Simulation summary

Formula; Case; Method; Remark; Result
hydroxylated α-Al2O3(0001) (15.3 bridging OH/nm²); "C atom (in CH3AlCl; bonded to 3 H and Al) of the adsorbed product of the step O-H* + AlMe2Cl → O-AlMeCl* + CH4, adsorption density 0.73 nm⁻²"; HSE06 ΔSCF on r²SCAN+rVV10 geometries; "not checked against measurements; the product may have lower forms"; C 1s binding energy shift relative to C bonded to 3 H and Al in gas-phase AlMe2Cl -2.71 eV
a free-standing (11-20) film of 10 cation layers cut from wurtzite (P63mc) ZnO; with 1 H2O taken up on each face per 29 Å² cell; r²SCAN on r²SCAN+rVV10 geometries; "not checked against measurements; sensitive to the arrangement of H"; absolute vacuum-level difference between the two surfaces 0.00 eV
gaseous FeOF2; name: difluorooxoiron; B2GP-PLYP-D3(BJ)//ωB97X-D3(BJ); not checked against measurements; VDE of the anion 4.49 eV
initially bare Al(110), after adsorbing 17.8 F per nm²; removal of one surface atom as Al(g), 0.90 nm² cell; rev-vdW-DF2//r²SCAN+rVV10; "not checked against measurements; a rebuilt layer, which a real surface needn't reach; an upper bound"; removal energy at the easiest site found, with any ligands taken from the surface 3.74 eV
amorphous oxide with a metal composition of In:Ga:Zn = 4:1:1; "O atom (bonded to 2 In and 1 Ga; 3.87 Å from the defect) at interstitial H (charge -1; as a hydroxyl; nearest metals In at 2.3 Å, Zn at 2.4 Å, In at 2.5 Å, Zn at 2.5 Å and In at 2.7 Å)"; HSE06 on r²SCAN geometries; "such values missed their lab check; a learned potential made the glass; it may ionize in a larger cell; metals trap two of the electrons, and in HSE06 such forms are almost never as stable as charge +1"; C_Q (e²qQ/h) of ¹⁷O 6.21 MHz
adsorbate-free m-HfO2(-111); reaction Hf* + 2 Ga(CH3)3(g) → [2 Ga in Hf's place, with 2 CH3 adsorbed]* + Hf(CH3)4(g) at a top Hf atom (originally bonded to 6 O), surface unit cell of 1.31 nm²; r²SCAN+rVV10; not checked against measurements; ΔE of the conversion reaction 3.03 eV
AlClF2* → AlClF* + F* on the Al-terminated Al3Ti(110) surface; -; harmonic transition-state theory on r²SCAN+rVV10//rev-vdW-DF2; the same calculation in rev-vdW-DF2 missed its lab check on barriers; "log10 k_fwd (s⁻¹) at 200 °C 5.2; log10 k_fwd (s⁻¹) at 300 °C 6.6; log10 k_fwd (s⁻¹) at 400 °C 7.6; log10(k_rev/s⁻¹) at 300 °C, per site at unit coverages 11.1; log10 of the reactive sticking coefficient at 300 °C 0.0"
O3 adsorbed on Ru(10-15); -; detailed balance with unit sticking on optB88-vdW//rev-vdW-DF2; "the same calculation in rev-vdW-DF2 missed its lab check on binding energies; some starts fell apart, so it may be short-lived"; "log10(kd/s⁻¹) for desorption at 200 °C -27.0; log10(kd/s⁻¹) for desorption at 300 °C -19.5; log10(kd/s⁻¹) for desorption at 400 °C -14.3"
the reaction SiHOH* → OH* + SiH* on Si-terminated tetragonal MoSi2(112); -; RPBE//rev-vdW-DF2; "not checked against measurements; the surface itself rearranges"; ΔEr (each adsorbed species calculated separately) -0.36 eV
gas-phase reaction Al(CH3)3 → Al(CH2)(CH3) + CH4; -; ωB97M(2)//PBE0-D3(BJ); not checked against measurements; 298 K enthalpy of reaction 259.2 kJ/mol
amorphous phase of Al3O3N; one H2O molecule, energetically preferred site in one glass model, centered 2.11 Å from the nearest atom of the unperturbed network, closest approach H–O at 1.58 Å, guest at rest; r²SCAN+rVV10; "a learned potential made the glass; for the intact gas, which may also react with the glass"; "7th highest harmonic eigenfrequency of the guest with the glass immobilised 510 cm⁻¹; 8th highest harmonic eigenfrequency of the guest with the glass immobilised 370 cm⁻¹; 9th highest harmonic eigenfrequency of the guest with the glass immobilised 250 cm⁻¹"
pristine Mo(110); C atom (bonded to H and 2 C) of intact adsorbed Pt(MeCp)Me3, adsorption density 0.89 nm⁻²; RPBE ΔSCF on r²SCAN+rVV10 geometries; "its lab check passed, but had no case like this; partly dissociated, with a bond stretched by over 18%"; C 1s XPS peak position on a Fermi-referenced binding-energy scale calibrated with one measured line 283.72 eV
aqueous acid attack by H3O⁺ on cluster-modeled low-k organosilicate (Si(OSiH3)3-CH3) with hydrolytic Si-C bond rupture; extra explicit H2O: 3, etchant: 1 mol/L, pathway: direct, no adduct; r²SCAN-D4/SMD//B3LYP-D4; "this method missed its lab check; the change with temperature is unreliable; probably too high, as the hydronium must stay beside the bond"; "log10 of the Eyring rate constant per bond (s⁻¹) at 80 °C and 1 M etchant -17.0; log10 of the Eyring rate constant per bond (s⁻¹) at 160 °C and 1 M etchant -13.2"
wurtzite-structure Al0.75Sc0.25N with 6.25% anion-site occupancy by oxygen and 2.08% charge-compensating metal-site vacancies; unstressed single-domain crystal, disorder represented by a single Al35Sc12N45O3 quasirandom cell; DFT (LDA); not checked against measurements; "e33 piezoelectric coefficient 2.25 C/m2; e31 piezoelectric coefficient -0.72 C/m2; e15 piezoelectric coefficient -0.29 C/m2; effective piezoelectric stress coefficient e31,f of a clamped film -1.93 C/m2"
the reaction C2H4* → CH2CH* + H* on Al-terminated RuAl(100); -; r²SCAN+rVV10//rev-vdW-DF2; not checked against measurements; ΔEr (each adsorbed species calculated separately) 0.63 eV
gas-phase DEA reaction MoF2Cl + e⁻ → MoFCl + F⁻; -; ωB97M-V//ωB97X-D3(BJ); not checked against measurements; thermodynamic threshold energy at 0 K 2.00 eV
clean TiN(100) surface; ordered monolayer of the alkyne C14H26 (R-C≡CH → RCC* + ½ H2, R = dodecyl), Γ = 3.74 molecules nm⁻², 1/cell; optB88-vdW on rev-vdW-DF2 geometries; "this kind of calculation missed its lab check; such changes were mostly too negative; noisy by about 0.05 eV"; work function change upon coating 0.73 eV
amorphous Si3N4 with 4.3 NH2 and 4.3 NH per nm²; "MoO2Br2 adsorbed on a full inhibitor layer of acetylacetone (enol) (bound by Hacac + NH2* → C5H7O2* + NH3; 3.4 per nm²), less one molecule per cell,, 1.16 nm² cell, gas at 10 Pa"; transition-state theory on r²SCAN+rVV10; "not checked against measurements; one patch of a glass that a learned potential made; the slab has a lower form; with estimated vibrations"; log₁₀ of the equilibrium fractional surface coverage of the undissociated molecule at 400 °C, reactions excluded -5.8
gaseous ReI3⁻; anion of: rhenium triiodide; ωB97M-V//ωB97X-D3(BJ); -; multiplicity of the most stable spin state 6
h-BN-like Al0.67Sc0.33N with 12.5% In substitution on the cation sublattice, layers constrained to be planar; zero external stress, random alloy modelled by one Al26Sc16In6N48 SQS; r²SCAN+rVV10; -; "ECN(N) 4.4; average bond distance of N to its bonded neighbors 2.042 angstrom"
CH3CH2OH* dissociation to CH2CH2OH* + H* at the (0001) surface of cobalt; -; rev-vdW-DF2; -; "length of the breaking C-H bond in the transition state 1.55 angstrom; modulus of the imaginary harmonic frequency of the transition structure on a rigid slab 918 cm⁻¹; net Bader charge on the adsorbate in the activated complex -0.23 e; E_ZPE(TS) − E_ZPE(IS) -0.16 eV"
a free-standing (001) film of 8 cation layers cut from β (C2/m) Ga2O3; indexed on a 12.2 × 3.0 × 5.8 Å cell, bare; r²SCAN+rVV10; not checked against measurements; "mean cation Bader charge QB in cation layer 1 from the surface, averaged over the upper and lower faces 1.89 e; mean cation Bader charge QB in cation layer 2 from the surface, averaged over the upper and lower faces 1.95 e; mean cation Bader charge QB in cation layer 3 from the surface, averaged over the upper and lower faces 1.95 e; mean cation Bader charge QB in cation layer 4 from the surface, averaged over the upper and lower faces 1.96 e"
4H-SiC; pair made of F at the C position and a Si-on-C antisite (F_C–Si_C), 4H, q = +3, C1 defect symmetry; PBEsol at r²SCAN's lattice; the structure may be metastable in r2SCAN; smallest bond length r(F–Si) at the defect centre 1.825 angstrom
a-SiO2 (4.1 OH/nm²); "reaction O-H* + Ru(EtCp)(dmpd) → O-Ru(EtCp)* + Hdmpd (Ru(EtCp)(dmpd) = (2,4-dimethylpentadienyl)(ethylcyclopentadienyl)ruthenium) at a full inhibitor layer of butylphosphonic acid (bound by BuPO3H2 + OH* → PC4H10O3* + H2O; 3.4 per nm²), cell footprint 1.45 nm², gas pressure set to 10 Pa"; transition-state theory on ωB97M-V//r²SCAN+rVV10; "not checked against measurements; from a constrained structure, not a true saddle; one patch of a glass that a learned potential made; the slab has a lower form; with estimated vibrations"; log10 of the surface reaction rate constant relative to the adsorbed state, k in s⁻¹, T = 250 °C -19.0